First-principles data

A Te-site vacancy in Bi₂O₂Te (bismuth oxytelluride) (I4/mmm) was studied in r²SCAN with HSE06 band edges (remark: further charges may be stable), where its (2+/+) CTL above the VBM equals 0.29 eV, its (2+/+) CTL below the CBM equals 0.00 eV, its (+/0) CTL above the VBM equals 0.30 eV and its (+/0) CTL below the CBM equals 0.00 eV. Cu-site Mg in Cu₂ZnSnSeS₃ (P1) (site 1a at 0.21 0.74 0.47) was studied in r²SCAN with HSE06 band edges, where its (+/0) CTL above the VBM equals 1.14 eV and its (+/0) CTL below the CBM equals 0.01 eV. S-site Cl in KNdS₂ (R3̄m) was studied in r²SCAN+rVV10 with HSE06 band edges (remark: 4f levels left out), where its (+/0) CTL above the VBM equals 3.07 eV and its (+/0) CTL below the CBM equals 0.06 eV. Within r²SCAN+rVV10 with HSE06 band edges, O-site S in C₁₈H₁₂Lu₂O₁₄ (P1̄) (site 2i at 0.25 0.99 0.61) is found to have a (+/0) CTL above the VBM of 0.81 eV and a (+/0) CTL below the CBM of 3.52 eV. As-site O in Rb₂Zn₂AsP (P6̄m2) was studied in r²SCAN+rVV10 with HSE06 band edges (remark: further charges may be stable), where its (+/-) CTL above the VBM equals 1.00 eV and its (+/-) CTL below the CBM equals 0.18 eV. Within DD-RSH-CAM, Zn-site Hf in ZnTe (zinc telluride) (F4̄3m) is found to have a (-/2-) CTL above the VBM of 2.73 eV and a (-/2-) CTL below the CBM of 0.07 eV. Mg vacancy in MgZn2Te3 (Cc) was studied in r²SCAN+rVV10 with HSE06 band edges (remark: further charges may be stable), where its (-/2-) CTL above the VBM equals 1.01 eV and its (-/2-) CTL below the CBM equals 1.58 eV. Within r²SCAN with HSE06 band edges, an As-site vacancy in zinc blende boron monoarsenide (remark: further charges may be stable) is found to have a (2-/3-) CTL above the VBM of 1.79 eV and a (2-/3-) CTL below the CBM of 0.04 eV. Within DD-RSH-CAM, S on Br's site in LaSbS2Br2 (P21/c) (site 4e at 0.42 0.12 0.37) is found to have a (+/-) CTL above the VBM of 1.52 eV and a (+/-) CTL below the CBM of 1.97 eV. Within hybrid DFT (HSE06), a vacancy–Li defect pair (V_Si–Liᵢ) in alpha-quartz silicon(IV) oxide (P3₂21) (remark: the host may rearrange around v_Si–Li_i(0); the host may rearrange around v_Si–Li_i(-1)) is found to have a (0/-) CTL above the VBM of 2.61 eV and a (0/-) CTL below the CBM of 5.17 eV. Te-site Al in TeO₂ (tellurium(IV) oxide) (Fdd2) was studied in hybrid DFT (HSE06), where its (-/3-) CTL above the VBM equals 3.50 eV and its (-/3-) CTL below the CBM equals 0.90 eV. Within hybrid DFT (HSE06), a Li–Zn defect pair (Li_Ga–Zn_Ga) in monoclinic gallium sesquioxide is found to have a (0/-) CTL above the VBM of 1.62 eV, a (0/-) CTL below the CBM of 2.56 eV, a (-/2-) CTL above the VBM of 1.84 eV, a (-/2-) CTL below the CBM of 2.35 eV, a (2-/3-) CTL above the VBM of 2.29 eV and a (2-/3-) CTL below the CBM of 1.89 eV.